First-principles data

With r2SCAN, we obtain for kyanite (Al2O5Si) a computed band gap of 6.63 eV. Measurements on it find a band gap of 9.4 eV (kyanite, 300 K, normal-incidence specular reflectance).